Computed values

Q: What does MACE-MPA-0+D3(BJ) (machine-learned potential) give for Cs₂NaTaSe₄ (No. 121)?
A: The lowest optical phonon at the zone centre (negative if imaginary) is 30.99 cm⁻¹.